Simulation summary

Crystal & Case & Method & Remark & Initial-state part of the W 4f7/2 shift (relative to W bonded to 6 Cl in gaseous WCl6) [eV] \\
\hline
a-SiO$_{2}$ (4.1 OH/nm²) & W atom (in a molecule with no bond to the surface; bonded to 6 Cl) of intact adsorbed WCl6, at a coverage of 0.69/nm² & r2SCAN ΔSCF on r2SCAN+rVV10 geometries & not checked against measurements; one small patch, and a learned potential made the glass; the surface is metastable, as it has a lower form; less sure for a transition metal in a compound & 0.26 \\